{"compound": "Zn₄HgSTe₄", "space_group": "Imm2, #44", "method": "DFT (PBEsol)", "orientationally averaged effective hole mass (harmonic average) [m0]": 0.145, "modulus of rigidity (Hill average) [GPa]": 22.91, "polycrystalline Young's modulus (Hill) [GPa]": 59.92, "ν (Hill average)": 0.308, "longitudinal wave velocity of the polycrystalline aggregate [km s⁻¹]": 3.667}